First-principles data

| compound | space group | case | theory | remark | principal ⁹¹Zr hyperfine value (smallest in size) [MHz] | principal ⁹¹Zr hyperfine value (middle in size) [MHz] | principal ⁹¹Zr hyperfine value (largest in size) [MHz] |
|---|---|---|---|---|---|---|---|
| monoclinic ZrO2 | P21/c | F on O's site next to Sc on Zr's site, charge +1, spin 1/2, on the O site with 3 Zr at a mean 2.09 Å, about C1 symmetry, nucleus: Zr with 7 O at 2.05 to 2.24 Å, 2.19 Å from the atom with the most spin | hybrid DFT (HSE06) | the isotropic part is numerically unsure by about 3 MHz; the isotropic part lacks core polarization | 9.57 | 10.1 | 11.7 |
| hafnium zirconate (HfZrO4) | Pc | (Ga_{Hf} + W_{Hf}) complex, polar orthorhombic phase, Hf and Zr in alternate (001) planes, charge -2, spin 3/2, about C1 symmetry, nucleus: Zr with 7 O at 2.04 to 2.25 Å, 3.43 Å from the atom with the most spin | hybrid DFT (HSE06) | hardly checked against measurements for such a metal; the isotropic part is numerically unsure by about 3 MHz; the isotropic part lacks core polarization | -4.86 | -5.48 | -5.89 |